Computed values

| compound | symmetry | case | functional | remark | result |
|---|---|---|---|---|---|
| europium hydride chloride | No. 129 | +0.5% uniaxial strain along [110] | PET-OMat-S (machine-learned potential) | - | energy relative to the unstrained structure 0.097 meV per atom; tension-positive uniaxial stress 0.325 GPa |
| SnBa₂O₂S₂ | No. 11 | - | SOGGA | doubtful: it includes the strain energy of another functional's geometry | formation energy per atom -1.87 eV per atom |